First-principles data

With PBE, we obtain for a 2D form of Sb$_2$OTe$_2$ an ionization energy of 4.6 eV. Calculations on a 2D form of ordered Sn$_{0.5}$Ge$_{0.5}$Se (+1.6% in-plane uniaxial strain perpendicular to the shortest lattice vector) with HSE06 (remark: doubtful: the k-points may have missed a band edge, or a crossing of bands) yield an ionization energy of 4.4 eV. With LDA, we obtain for a sheet of ZrNCl an ionization energy of 6.9 eV. With r2SCAN, we obtain for a 2D form of SnSe (stannous selenide) an ionization energy of 4.3 eV.